Simulation summary

Y2BiSbS6 (Pm) / DFT (r2SCAN) / calculated density: 4.887 g cm⁻³ / ⟨dNN⟩: 2.651 Å / a: 7.549 Å / unit-cell parameter b: 4.061 Å / c: 7.783 Å / interaxial angle β in the conventional cell: 93.34 °